monoclinic TeSe$_2$ in C2, No. 5 by optB86b-vdW => ΔE$_f$ 0.0 eV per atom
trigonal Cs$_3$Ta$_3$O$_6$(BO$_3$)$_2$ in P31m, No. 157 by r2SCAN+rVV10 => ΔE$_f$ -2.8 eV per atom
rhombohedral TlTiS$_2$ (thallium titanium sulfide) in R-3m, No. 166 by r2SCAN => ΔE$_f$ -1.2 eV per atom
tetragonal intermetallic NaRa$_7$Pt in I4mm, No. 107 by r2SCAN => ΔE$_f$ -0.2 eV per atom
tetragonal Nb$_5$Pd$_4$P$_4$ (niobium palladium phosphide) in I4/m, No. 87 by r2SCAN+rVV10 => ΔE$_f$ -0.8 eV per atom
tetragonal CaPdF$_4$ (calcium palladium fluoride) in I4$_1$/a, No. 88 by r2SCAN => ΔE$_f$ -2.7 eV per atom
tetragonal KPdH$_2$ (potassium palladium hydride) in P4/mmm, No. 123 by r2SCAN+rVV10 => ΔE$_f$ -0.3 eV per atom
orthorhombic thallium calcium chloride in Pnma, No. 62 by r2SCAN => ΔE$_f$ -2.1 eV per atom
rhombohedral Ta$_2$Ga$_6$SnC (tantalum gallium tin carbide) in R-3m, No. 166 by PBEsol => ΔE$_f$ -0.2 eV per atom
La2B3N3 in Imm2 by r2SCAN => ΔE$_f$ -1.1 eV per atom
tetragonal ordered Ga$_{0.5}$Al$_{0.5}$Sb in I-42d, No. 122 by HSE06 => ΔE$_f$ -0.3 eV per atom
orthorhombic Ba$_3$Ge$_5$ (barium germanide) in Cmcm, No. 63 by r2SCAN => ΔE$_f$ -0.6 eV per atom